Calculated properties

Compound	Space group	Case	Theory	Remark	Result
CuAl2	I4/mcm	free-standing 3.11 nm thick (110) film, 29 atomic layers, both faces Al-terminated and cut 1.35 Å above the next Al layer, with 4.9 H atoms/nm² adsorbed in an ordered layer on the top face, 300 K, current along [001]	PBEsol on rescaled r2SCAN geometries	not checked against measurements	Sharvin conductance per unit width with EF shifted by -0.2 eV 29.0 G₀/nm; Sharvin conductance per unit width with EF shifted by -0.1 eV 31.2 G₀/nm; Sharvin conductance per unit width with EF shifted by +0.1 eV 29.3 G₀/nm; Sharvin conductance per unit width with EF shifted by +0.2 eV 28.5 G₀/nm
Ta	P42/mnm	Rh migration by the interstitial mechanism	PBEsol on r2SCAN geometries	the same calculation in r2SCAN missed its lab check	height of the highest saddle point above the substitutional configuration of the diffusing atom 4.45 eV
alpha-quartz SiO2	P3221, No. 154	Cu_i-Al_Si pair, in its lowest form at each charge	HSE06 hybrid DFT	the supercell may bias an open shell's anisotropy; not checked against measurements	minimum principal component of the elastic dipole tensor, charge state +1, Fermi level at the valence band maximum (positive for expansion) -1.7 eV; intermediate principal value of the force dipole tensor (elastic dipole, positive for dilation of the crystal) in the +1 charge state, EF at the valence band top 2.5 eV; largest elastic dipole eigenvalue at charge +1, Fermi energy at the valence-band maximum (positive if the lattice expands) 6.7 eV
reaction Pt(CH2CHCH2)2* → Pt(CH2CHCH2)* + CH2CHCH2* on Si-terminated PtSi(011) (axes b < a < c) precovered with 3.8 N(CH3)2 per nm²	-	1.58 nm² cell	optB88-vdW//rev-vdW-DF2	the same calculation in rev-vdW-DF2 missed its lab check on clean surfaces' barriers; it binds differently on the clean surface	transition-state energy relative to that on the clean surface, both referenced to the gas phase 1.70 eV
gaseous CS	-	name: carbon monosulfide	binary-encounter-Bethe (BEB) theory on G0W0 levels//ωB97X-D3(BJ)	not checked against measurements	electron energy at the peak of the ionisation cross section 69 eV
Ru(0001) surface with a monolayer of hydrogen adsorbed at fcc hollow sites	-	O atom (bonded to C and Si; one of 3 alike) of intact adsorbed (3-aminopropyl)triethoxysilane, coverage 0.63 per nm²	PBEsol ΔSCF on r2SCAN+rVV10 geometries	its lab check passed, but had no case like this; at best metastable, as a reacted form is lower; the hole is probably overscreened in this small cell	O 1s core-level binding energy (CLBE, Fermi-level reference, aligned to one measured peak) 532.74 eV
Si0.5Ge0.5(100)-(2×1), with one Cl on each dimer atom	-	etch step (*Si)2GeCl2 → the surface without it + GeCl2(g) (GeCl2 leaving; once the site has reacted with 1 HCl), at the Ge that starts bonded to Cl at 2.17, Cl at 2.19, Si at 2.41 and Si at 2.43 Å, whose 2.43 Å bond breaks, whose 2.41 Å bond breaks, 1.22 nm² cell	transition-state theory on r2SCAN+rVV10	this method missed its lab check on barriers; includes the strain of a crowded layer; one random arrangement of the alloy; the products lie above the transition state	base-10 logarithm of the rate constant k (s⁻¹) for crossing the activation barrier at 25 °C -13.5; base-10 logarithm of the rate constant k (s⁻¹) for crossing the activation barrier at 250 °C -1.8; base-10 logarithm of the rate constant k (s⁻¹) for crossing the activation barrier at 600 °C 4.4
gaseous SiCl(NH2)	-	name: amidochlorosilicon	binary-encounter-Bethe (BEB) theory on G0W0 levels//ωB97X-D3(BJ)	not checked against measurements	total electron impact ionisation cross-section at 70 eV 9.72 Å²; total electron impact ionisation cross-section at 100 eV 9.20 Å²; total electron impact ionisation cross-section at 200 eV 7.02 Å²; total electron impact ionisation cross-section at 500 eV 3.99 Å²; total electron impact ionisation cross-section at 1000 eV 2.39 Å²
Na-substituted SrTiO3 perovskite (2 Na replacing Sr, 1 O vacancy, 8-f.u. cell)	-	lowest arrangement found, stress-free, space group P1, pseudocubic axes a ≤ b ≤ c	r2SCAN+rVV10	not checked against measurements; the cell is polar, so this may be a frozen ferroelectric's response; its symmetry isn't settled; omits the quantum motion that keeps real SrTiO3 non-polar; includes local shifts around the defects	ionic polarization P_ion (nominal charges) 9.9 μC/cm²
gaseous TaCl(NH2)	-	name: amidochlorotantalum	binary-encounter-Bethe (BEB) theory on G0W0 levels//ωB97X-D3(BJ)	not checked against measurements; a ground state's spin is unsure; spin-contaminated	total electron impact ionisation cross-section at 50 eV 12.4 Å²; total electron impact ionisation cross-section at 70 eV 12.6 Å²; total electron impact ionisation cross-section at 100 eV 11.9 Å²; total electron impact ionisation cross-section at 200 eV 9.12 Å²; total electron impact ionisation cross-section at 500 eV 5.23 Å²; total electron impact ionisation cross-section at 1000 eV 3.14 Å²
amorphous In-Zn oxide (In:Zn = 1:2)	-	O atom (bonded to 1 In and 3 Zn; 2.49 Å from the defect) at interstitial H (charge -1; as a hydroxyl; nearest metals Zn at 2.4 Å, Zn at 2.4 Å, Zn at 2.4 Å, Zn at 2.4 Å and In at 2.5 Å)	HSE06 on r2SCAN geometries	such values missed their lab check; a learned potential made the glass; it may ionize in a larger cell; metals trap two of the electrons, and in HSE06 such forms are almost never as stable as charge +1	oxygen-17 quadrupolar coupling C_Q -2.29 MHz
B4 ZnO	-	S_O defect, charge +1, spin 1/2, about C1 symmetry, nucleus: Zn with 3 O at 1.95 to 1.96 Å and 1 S at 2.26 Å, 2.26 Å from the atom with the most spin	HSE06 hybrid DFT	this charge is never the stable one; not fully relaxed; probably depends on the cell's size; sensitive to the k-mesh; the isotropic part lacks core polarization	⁶⁷Zn principal hyperfine coupling constant (smallest in magnitude) -8.72 MHz; middle ⁶⁷Zn A-tensor principal value (ordered by magnitude) -9.45 MHz; zinc-67 hyperfine interaction along the principal axis of strongest coupling -12.5 MHz
InGaZnO4 (amorphous, quench rate = 270 K/ps)	-	O atom (neighbours Ga at 1.85 Å (which has 4 O), Ga at 2.01 Å (5 O), In at 2.08 Å (5 O)), defect-free, quenched sample 8, 1 eV broadening, energy scale calibrated to ZnO's measured peak	r2SCAN with half a core hole	not checked against measurements; a learned potential made the glass	X-ray absorption cross-section σ at O K-edge peak 1 of 2 1.27 Mb; absolute height of the 2nd of 2 peaks in the oxygen K-edge absorption spectrum 0.56 Mb
reaction chd* → cyclo[CH2CHCHCHCHCH]* + H* on Mo(110) precovered with 1.7 PhEt per nm²	-	1.75 nm² cell, PhEt: ethylbenzene, chd: 1,3-cyclohexadiene	harmonic transition-state theory on r2SCAN+rVV10//rev-vdW-DF2	the same calculation in rev-vdW-DF2 missed its lab check on clean surfaces' barriers; the layer rearranges into a higher form than its reference, and a lower one may exist; the search may have missed a lower arrangement of the layer; any barrier to entering the layer is left out; may be too fast, as any rise to the separated fragments isn't counted	common logarithm of the reaction probability per surface collision from the gas phase at 300 °C, layer blocking not included 0.0
clean Ag(100) surface after uptake of 12.0 O atoms/nm²	-	reaction 1/2 O2(g) → O(surface), 1.33 nm² cell	rev-vdW-DF2//r2SCAN+rVV10	r2SCAN+rVV10 missed its lab check; a rebuilt layer, which a real surface needn't reach	mean reaction energy between zero coverage and this coverage -0.46 eV; average reaction energy from 9.0 per nm² to this coverage -0.10 eV
product complex of the gas-phase abstraction MoH2(EtCp)2 + OH → MoH2(cyclo[C(CHCH3)CHCHCHCH])(EtCp) + H2O	-	doublet	ωB97X-D3(BJ)	-	C-H bond length (bond that breaks during the reaction) 2.90 Å; Mayer bond order for the carbon–hydrogen bond that undergoes cleavage in the reaction 0.00; r(O–H) for the bond made in the reaction 0.98 Å; Mayer bond order (MBO) of the O–H bond created during the reaction 0.97